| Crystal | Symmetry | System | Functional | Remark | Result |
|---|---|---|---|---|---|
| CHCHCHC* dissociation to CCHCHC* + H* at the (100) surface of rhodium | - | - | RPBE//rev-vdW-DF2 | not checked against measurements | ΔE_rxn (species adsorbed separately) -0.34 eV |
| bixbyite In2O3 | Ia-3 | Au_In, In site type: 6 × O at mean 2.18 Å, spin polarization 1 μB at q = +1 and 0 μB at q = 0, metastable minimum used for q = 0 | DD-r2SCAN + one-dimensional multiphonon theory with HSE06 coupling | one charge is never the lowest (negative U); the host also self-traps holes; from an extrapolated curve; such values missed their lab check badly, and real capture can be far faster | hole trapping cross-section at room temperature, direct multiphonon mechanism, trap charge 0 before capture 6.6e-18 cm² |
| m-ZrO2 | - | Hf_Zr-Vac_O associate, charge 0, on the O site with 4 Zr at 2.15 to 2.27 Å, atom: O with 1 Hf at 2.11 Å and 3 Zr at 2.15 to 2.32 Å, 2.1 Å from the defect | PBEsol ΔSCF on r2SCAN geometries | such values missed their lab check | ΔEB(O 1s) relative to the same site in the perfect lattice 0.02 eV; O 1s XPS chemical shift vs. the mean of all oxygen sites in the defect-free crystal 0.25 eV |
| the aqueous cleavage of the Si-H bond of SiH(CH3)2-H (a cluster model of hydrogen-rich SiC or SiCO) by F⁻ | - | 3 further explicit waters, etchant at 1 mol/L, associative path | ωB97M-V/SMD//B3LYP-D4 | this method missed its lab check | Δ‡G at 25 °C (greatest increase from the reactants or any preceding local minimum) 100.9 kJ mol⁻¹; log₁₀(k_TST/s⁻¹) per bond (25 °C, [etchant] = 1 M) -4.9; log10 of the bimolecular Eyring rate constant per bond (L mol⁻¹ s⁻¹, 25 °C, dilute limit) -4.9 |